{"formula": "3-atom Sb cluster on the bare, p(2×2)-reconstructed Si(100) surface with buckled dimers", "case": "lowest form found, unreacted with the surface", "xc": "rev-vdW-DF2", "remark": "the same calculation in r2SCAN+rVV10 missed its lab check; the intact adatom is only metastable", "energy gain per atom on clustering of isolated adatoms (positive if clustering is favorable) [eV]": 0.39, "binding energy of one atom to the rest of the adsorbed cluster, relative to an isolated adatom (positive if bound) [eV]": -0.36}
{"formula": "Sn_2 cluster on α-cristobalite SiO₂(101) (2.4 OSiMe3/nm², 2.4 OH/nm²)", "case": "lowest form found, unreacted with the surface", "xc": "PBEsol", "remark": "the same calculation in r2SCAN+rVV10 missed its lab check; an atom lies within the surface; may include a change of the surface itself; includes the cost of raising sunken adatoms to the surface", "energy gain per atom on clustering of isolated adatoms (positive if clustering is favorable) [eV]": 1.02, "binding energy of one atom to the rest of the adsorbed cluster, relative to an isolated adatom (positive if bound) [eV]": 2.05}